{"compound": "α′-CoFe(211) surface", "method": "r2SCAN+rVV10", "work function [eV]": 4.3}
{"compound": "orthorhombic MoVZr4C2N2(001) surface", "space_group": "Pmma", "method": "r2SCAN", "work function [eV]": 2.3}
{"compound": "orthorhombic HfScB3(001) surface", "space_group": "Cmcm", "method": "r2SCAN", "work function [eV]": 3.6}
{"compound": "Nb2Mo4C5", "space_group": "C2/m", "system": "(10-1) surface", "method": "r2SCAN", "work function [eV]": 4.0}
{"compound": "monoclinic ThYSi2(001) surface", "space_group": "C2/c", "method": "r2SCAN", "work function [eV]": 2.6}
{"compound": "orthorhombic ZnHf(010) surface", "space_group": "Cmcm", "method": "PBEsol", "work function [eV]": 4.5}
{"compound": "orthorhombic SnZr(010) surface", "space_group": "Cmcm", "method": "r2SCAN", "work function [eV]": 3.5}
{"compound": "orthorhombic Sn3Ag2PtNa3(010) surface", "space_group": "Pnma", "method": "r2SCAN", "work function [eV]": 3.7}
{"compound": "tetragonal AlGaZnNb(112) surface", "space_group": "I-4m2", "method": "r2SCAN", "work function [eV]": 4.1}
{"compound": "orthorhombic Ni2ThY2(001) surface", "space_group": "Immm", "system": "spin polarization neglected", "method": "r2SCAN", "work function [eV]": 2.9}
{"compound": "orthorhombic NiVSi(112) surface", "space_group": "Pnma", "method": "r2SCAN", "work function [eV]": 4.7}
{"compound": "orthorhombic AlMnZr(112) surface", "space_group": "Cmcm", "method": "r2SCAN", "work function [eV]": 3.6}
{"compound": "orthorhombic Al2RhLi(111) surface", "space_group": "Cmme", "method": "PBEsol", "work function [eV]": 3.1}
{"compound": "Ni3Sn-type LaAl3", "space_group": "P63/mmc", "system": "(11-20) surface", "method": "r2SCAN", "work function [eV]": 3.5}
{"compound": "orthorhombic Hf3ScN(010) surface", "space_group": "Pmn2_1", "method": "r2SCAN", "work function [eV]": 3.4}
{"compound": "tetragonal GaTa9CsTe4(001) surface", "space_group": "P4/mmm", "method": "r2SCAN", "work function [eV]": 1.1}